Computed values

DFT (r2SCAN) gives Pd2PtZn (space group P4/mmm) a formation energy of -0.33 eV/atom. r2SCAN+rVV10 gives NiSb2Se4 (space group C2/m, no. 12) a formation energy of -0.30 eV/atom. DFT (r2SCAN) predicts that Ca3Rh(CN)3 (space group P63/m, no. 176) has a formation energy of -0.72 eV/atom. DFT (r2SCAN) gives Ti2Rh (space group Cmcm) a formation energy of -0.62 eV/atom. DFT (r2SCAN) predicts that CoGa (space group C2/m) has a formation energy of -0.14 eV/atom. Measurements on CoGa (B2, Pm-3m) find a formation enthalpy of -71 kJ/mol, or -0.37 eV/atom. DFT (r2SCAN) gives Rb2NaCu2F7 (rubidium sodium copper fluoride) (space group I4/mmm, no. 139) a formation energy of -2.40 eV/atom. DFT (r2SCAN) gives Zr5Ti2In5 intermetallic (space group C2/m, no. 12) a formation energy of -0.29 eV/atom. DFT (r2SCAN) gives Al2B12H12 (space group Fm-3, no. 202) a formation energy of -0.08 eV/atom. DFT (r2SCAN) gives Zr3Ir2PtAl3 intermetallic (space group P-62m, no. 189) a formation energy of -1.06 eV/atom. DFT (r2SCAN) gives SrPd4CuSn2 intermetallic (space group R-3m, no. 166) a formation energy of -0.53 eV/atom. DFT (r2SCAN) predicts that CsZr2(AsO4)3 (space group R-3c, no. 167) has a formation energy of -2.29 eV/atom. DFT (r2SCAN) predicts that Sr2MgAg16 intermetallic (space group R3m, no. 160) has a formation energy of -0.13 eV/atom.